Task: estimate the r²SCAN result for the (010) BaIn2Ga surface [Amm2] (5.0 Å thick film).
Answer: surface energy per unit area 0.54 J/m2

Q: What does PBEsol give for the (11-20) NaLiZnTe2 surface [P3m1] (6.6 Å thick film)?
A: The surface energy per unit area is 0.33 J/m2.

Q: What does r²SCAN give for the (100) Mn2Fe surface [C2/m] (17.3 Å thick film) (remark: doubtful: it includes the strain energy of another functional's geometry)?
A: The surface energy per unit area is 3.56 J/m2.

Q: What does LDA give for the (100) Ti2PtNi2 surface [P4/mbm] (10.1 Å thick film) (remark: doubtful: it includes the strain energy of another functional's geometry)?
A: The surface energy per unit area is 2.89 J/m2.

Q: What does r2SCAN+D4 give for the (010) Ba2AuN2 surface [C2/c] (8.5 Å thick film)?
A: The surface energy per unit area is 0.63 J/m2.

Q: What does HSE06 give for the (11-20) BaRhZn2 surface [R3m] (8.7 Å thick film) (remark: doubtful: it includes the strain energy of another functional's geometry)?
A: The surface energy per unit area is 0.71 J/m2.

Task: estimate the r2SCAN+SOC result for the (110) Cd4S3Se surface [Pmn21] (10.9 Å thick film) (remark: doubtful: it includes the strain energy of another functional's geometry).
Answer: surface energy per unit area 0.40 J/m2

Q: What does PBEsol give for the (11-20) ScZrPSe surface [R3m] (3.7 Å thick film)?
A: The surface energy per unit area is 1.32 J/m2.